First-principles data

Within DFT (r2SCAN), Sc3Pd12Sn in P4/mmm is found to have an average volume per atom of 15.8 Å^3/atom. PdSeO4 (palladium selenate) in C2/c was studied in DFT (r2SCAN), where its average volume per atom equals 15.4 Å^3/atom. Within DFT (r2SCAN), a random solid solution of Mg0.2Zn1.8PN3 in Cmc2_1 is found to have an average volume per atom of 10.5 Å^3/atom. Within DFT (r2SCAN), a random solid solution of Nb3Te0.5Sn0.5 in Pm-3n is found to have an average volume per atom of 18.4 Å^3/atom. Nb3SICl6 in P3m1 was studied in r2SCAN+rVV10, where its average volume per atom equals 23.6 Å^3/atom. A random alloy of As2Te0.722Se2.278 in C2/m was studied in r2SCAN+rVV10, where its average volume per atom equals 25.6 Å^3/atom. Within DFT (r2SCAN), Sc3N2 in P-3m1 is found to have an average volume per atom of 14.1 Å^3/atom. Within DFT (r2SCAN), a random solid solution of Sn0.25Y0.75MgCu4 in F-43m is found to have an average volume per atom of 15.1 Å^3/atom. SrIrO4 in Pbcm was studied in DFT (r2SCAN), where its average volume per atom equals 12.6 Å^3/atom. AgFe2Mo3O12 in P-1 was studied in r2SCAN+U, where its average volume per atom equals 14.3 Å^3/atom. Within r2SCAN+rVV10, AgI2 in P-1 is found to have an average volume per atom of 35.2 Å^3/atom. A random solid solution of Sr0.75Ca0.25SiO3 in P-1 was studied in DFT (r2SCAN), where its average volume per atom equals 13.8 Å^3/atom.